crystal; symmetry; theory; result
Lu3ScGa2Al2O12; R3, rhombohedral; SevenNet-0 (machine-learned potential); "modulus of rigidity (Hill average) 76.28 GPa; Hill Young's modulus E_H 196.5 GPa; C11 313.6 GPa; C12 152.8 GPa; C13 87.03 GPa; C33 185.2 GPa"
Co4Ni3PtB4; Amm2, orthorhombic; PET-OMat-S (machine-learned potential); "modulus of rigidity (Hill average) 89.23 GPa; Hill Young's modulus E_H 239.2 GPa; largest normal-mode wavenumber at the simulation cell's Brillouin-zone center 558.0 1/cm; mixing energy relative to CoNiB and CoPtB in the Fmmm structure -10.14 meV per atom"